DFT results

Q: What does PBEsol give for the interstitially F-doped Σ5 (310)[001] symmetric tilt GB in CsCl-type NiAl (solute coverage 1.29 atoms/nm²) (remark: not checked against measurements)?
A: The segregation energy from the same sort of site in bulk NiAl (negative if bound) (most stable site) is -2.17 eV.